{"formula": "xenon (Xe)", "sg": "Fm-3m", "case": "initially R-3m", "xc": "r2SCAN+D4+SOC", "energy relative to the face-centred cubic (fcc) structure [meV atom⁻¹]": 0.00}